DFT results

| formula | space group | system | functional | remark | result |
|---|---|---|---|---|---|
| GeSc | No. 141 | (101) facet, 7.6 Å thick layer | GGA-PBEsol | - | average DOS within approximately ±0.2 eV of the Fermi level 0.691 states/eV per atom |
| Al5PRu6 | No. 71 | V_{Al}^0 (site 1 of 3), 24-atom supercell | r2SCAN+D3(BJ)-ATM | - | average DOS within approximately ±0.4 eV of the Fermi level 0.685 states/eV per atom |
| Ti4Ru6Bi2SbAs | Cm | - | HSE | - | formation energy referenced to the R3m phases of Ti2Ru3BiSb and Ti2Ru3BiAs 3.886 meV per atom |
| Cd3La3Pt4Zn | No. 8 | - | PET-OMAD-S (machine-learned potential) | - | mean atomic volume 21.9 Å^3/atom |
| Au4Lu | No. 87 | (101) facet, 10.5 Å thick layer | BLYP | doubtful: it includes the strain energy of another functional's geometry | surface formation energy 0.93 J/m^2 |
| Al5MgPt | No. 123 | Zn_{Al} (11-fold site), 1 in every 20 substituted | r2SCAN+SOC | doubtful | energy of substitution 0.19 eV |
| Cl6IrNaRb2 | No. 87 | V_{Cl}^0 (6-fold site), 30-atom supercell | RS-DDH | - | computed largest gap near EF 3.409 eV; computed energy gap between occupied and unoccupied states 3.409 eV; M_tot per cell 1 Bohr magnetons; largest local spin magnetic moment μ_spin 0.692 Bohr magnetons |
| Mg2CdZn2Se5 | Imm2 | Sb substituting for Se (next to 3 Mg and 1 Zn), 10% Sb | r²SCAN | - | M_tot per cell 1 Bohr magnetons; largest local spin magnetic moment μ_spin 0.292 Bohr magnetons |
| Ni2RhRu | No. 119 | (100) facet, 5.4 Å thick layer | HSE12s | doubtful: it includes the strain energy of another functional's geometry | surface formation energy 2.77 J/m^2 |
| GaPdRuZr | No. 119 | Ru_{Pd}^0, 32-atom supercell | r2SCAN+rVV10 | - | average DOS within approximately ±0.4 eV of the Fermi level 0.346 states/eV per atom |
| Ge2PdY2 | No. 127 | (100) facet, 6.8 Å thick layer | HSE | doubtful: it includes the strain energy of another functional's geometry | surface formation energy 1.29 J/m^2 |
| MgNbZn2 | No. 123 | - | r²SCAN | - | a 2.947 Å; c 7.446 Å; crystallographic density Dx 6.365 g/cc; avg. NN distance rNN 2.790 Å; shortest interatomic distance d_min 2.785 Å |